Calculated properties

With r²SCAN, we obtain for pyrite IrO₂ an on-site magnetic moment m_Ir of 0.28 Bohr magnetons and an on-site magnetic moment m_O of 0.12 Bohr magnetons.
With r2SCAN+rVV10, we obtain for monoclinic C₂₈H₁₈Br₄CoF₂N₂O₂ (C2) an on-site magnetic moment m_N of 0.03 Bohr magnetons, an on-site magnetic moment m_Co of 2.42 Bohr magnetons and an on-site magnetic moment m_O of 0.05 Bohr magnetons.
With r2SCAN+rVV10, we obtain for monoclinic CuS₂BrO₈ (C2/m) an on-site magnetic moment m_Cu of 0.68 Bohr magnetons and an on-site magnetic moment m_Br of -0.15 Bohr magnetons.
With r2SCAN+rVV10, we obtain for Ba2Eu2Sb2O (I4/mmm) an on-site magnetic moment m_Eu of 6.67 Bohr magnetons, an on-site magnetic moment m_Sb of -0.06 Bohr magnetons and an on-site magnetic moment m_O of -0.08 Bohr magnetons.
With r2SCAN+U, we obtain for triclinic Cu₂FeTi₃(PO₄)₆ (P1) an on-site magnetic moment m_Fe of 4.02 Bohr magnetons.
With r²SCAN, we obtain for triclinic EuRhF₆ (europium rhodium fluoride) (P1̄) an on-site magnetic moment m_Eu of 6.03 Bohr magnetons and an on-site magnetic moment m_Rh of -0.10 Bohr magnetons.
With r²SCAN, we obtain for Ag8CuF6 (P-1) an on-site magnetic moment m_Cu of 0.74 Bohr magnetons.
With r²SCAN, we obtain for monoclinic NaAc₂PtO₆ (sodium actinium platinum oxide) (P2₁/c) an on-site magnetic moment m_Pt of 0.32 Bohr magnetons.
With r²SCAN, we obtain for NaCl-type RhH an on-site magnetic moment m_Rh of 0.63 Bohr magnetons.
Calculations on tetragonal Zr-Fe-Ir compound Zr₃Fe₂Ir (P4/mmm) with r²SCAN yield an on-site magnetic moment m_Fe of 1.74 Bohr magnetons and an on-site magnetic moment m_Ir of -0.14 Bohr magnetons.
Calculations on Ni2Pt6Al (P42/mnm) with r²SCAN yield an on-site magnetic moment m_Ni of 0.91 Bohr magnetons.
Calculations on trigonal Ce₂UP₃ (cerium uranium phosphide) (P3̄m1) with r2SCAN+rVV10 yield an on-site magnetic moment m_Ce of -0.84 Bohr magnetons and an on-site magnetic moment m_U of 2.20 Bohr magnetons.